Computed values

N diffusion along the coincidence interface of Ru(0001) with Ti-terminated TiN(111), surface cell ratio 16:13, misorientation 13.9°, ε1 = 0.3% and ε2 = 0.3% in TiN; RPBE (remark: the same calculation in r2SCAN missed its lab check; an idealized interface); interstitial N migration energy along [2-1-10] 2.30 eV; interstitial N migration energy along [01-10] 2.30 eV
N diffusion along the coincidence interface of Cu(111) with N-terminated wurtzite AlN(000-1), surface cell ratio 13:9, misorientation 13.9°, ε1 = -2.2% and ε2 = -2.2% in AlN; r²SCAN (remark: this method missed its lab check; an idealized interface; the cell's two interfaces act on each other across the thin layer); interstitial N migration energy along [-101] 0.54 eV; interstitial N migration energy along [1-21] 0.54 eV